At the r²SCAN+rVV10 level, wurtzite AlN with Zn on 16.7% of the cation sites and Hf on 16.7% of the cation sites (stress-free, one quasi-random Al32Zn8Hf8N48 cell) shows a mean Born effective charge of Al, ⊥ c of 2.63 e, a mean c-axis Born effective charge of Al of 2.76 e, a mean Born effective charge of Zn, ⊥ c of 1.83 e, a mean c-axis Born effective charge of Zn of 1.96 e, a mean Born effective charge of Hf, ⊥ c of 3.62 e and a mean c-axis Born effective charge of Hf of 4.10 e. At the r²SCAN+rVV10 level, w-Al0.67Sc0.33N:La with La at 4.17% of cation sites (stress-free, one quasi-random Al30Sc16La2N48 cell) shows a mean Born effective charge of Al, ⊥ c of 2.65 e, a mean c-axis Born effective charge of Al of 2.74 e, a mean Born effective charge of Sc, ⊥ c of 3.04 e, a mean c-axis Born effective charge of Sc of 3.29 e, a mean Born effective charge of La, ⊥ c of 3.86 e and a mean c-axis Born effective charge of La of 3.77 e. According to r²SCAN+rVV10, w-AlN:Sc with Sc at 50% of cation sites ((0001) film at 0% biaxial strain, one quasi-random Al24Sc24N48 cell) has a mean Born effective charge of Al, ⊥ c of 2.70 e, a mean c-axis Born effective charge of Al of 2.88 e, a mean Born effective charge of Sc, ⊥ c of 3.04 e, a mean c-axis Born effective charge of Sc of 3.32 e, a mean Born effective charge of N, ⊥ c of -2.87 e and a mean c-axis Born effective charge of N of -3.10 e. At the r²SCAN+rVV10 level, wurtzite Al0.75Sc0.25N with O on 6.25% of the anion sites and compensating vacancies on 2.08% of the cation sites ((0001) film at -2% biaxial strain, one quasi-random Al35Sc12N45O3 cell) shows a mean Born effective charge of Al, ⊥ c of 2.60 e, a mean c-axis Born effective charge of Al of 2.69 e, a mean Born effective charge of Sc, ⊥ c of 3.04 e, a mean c-axis Born effective charge of Sc of 3.21 e, a mean Born effective charge of N, ⊥ c of -2.69 e and a mean c-axis Born effective charge of N of -2.76 e. At the r²SCAN+rVV10 level, polar o-ZrO2 co-doped on the cation sublattice with Al (3.12%) and Ta (3.12%) (stress-free, one quasi-random Zr30AlTaO64 cell) shows a mean Born charge of aluminum of 3.53 e, a mean Born charge of zirconium of 5.36 e, a mean Born charge of tantalum of 6.34 e and a mean Born charge of oxygen of -2.67 e. According to r²SCAN+rVV10, wurtzite Al0.75Sc0.25N with Y on 16.7% of the cation sites ((0001) film at -3% biaxial strain, one quasi-random Al28Sc12Y8N48 cell) has a mean Born effective charge of Al, ⊥ c of 2.63 e, a mean c-axis Born effective charge of Al of 2.71 e, a mean Born effective charge of Y, ⊥ c of 3.28 e, a mean c-axis Born effective charge of Y of 3.34 e, a mean Born effective charge of Sc, ⊥ c of 3.06 e and a mean c-axis Born effective charge of Sc of 3.22 e. According to r²SCAN+rVV10, wurtzite AlN with Hf on 6.25% of the cation sites and compensating vacancies on 2.08% of the cation sites ((0001) film at -3% biaxial strain, one quasi-random Al44Hf3N48 cell) has a mean Born effective charge of Al, ⊥ c of 2.55 e, a mean c-axis Born effective charge of Al of 2.68 e, a mean Born effective charge of Hf, ⊥ c of 3.57 e, a mean c-axis Born effective charge of Hf of 3.94 e, a mean Born effective charge of N, ⊥ c of -2.56 e and a mean c-axis Born effective charge of N of -2.70 e. At the r²SCAN+rVV10 level, wz-AlN containing compensating V_cation (4.17% of cation sites) and V_N (4.17% of N sites) (stress-free, Al46N46 cell) shows a mean Born effective charge of Al, ⊥ c of 2.49 e, a mean c-axis Born effective charge of Al of 2.63 e, a mean Born effective charge of N, ⊥ c of -2.49 e and a mean c-axis Born effective charge of N of -2.63 e.